Computed values

Formula	Space group	Functional	Remark	NiSi–PdSi mixing energy (Pmmn endmembers as reference) [meV per atom]
NiPdSi₂	P4mm, no. 99	SevenNet-0 (machine-learned potential)	doubtful	32.93